First-principles data

Crystal, System, Method, Remark, Result
non-crystalline InGaZnO4 formed by cooling at 3 kelvin per picosecond, "O atom (neighbours Ga at 1.81 Å (which has 4 O), In at 2.05 Å (5 O), In at 2.13 Å (6 O)), pristine structure from quench run 7", r2SCAN ΔSCF, not checked against measurements; a learned potential made the glass, O 1s core-level binding energy shift relative to the O average in the defect-free film 0.00 eV
amorphous SiO2 with 4.1 OH per nm², "reaction O-H* + CCTBA → O-Co2(CO)6(C6H10·H)* (CCTBA = dicobalt hexacarbonyl tert-butylacetylene), 1.45 nm² cell", HSE06-D3(BJ)//r2SCAN+rVV10, not checked against measurements; one patch of a glass that a learned potential made; the reference surface relaxed to a lower form; the slab has a lower form, reaction energy from the separated reactants to the adsorbed products -0.52 eV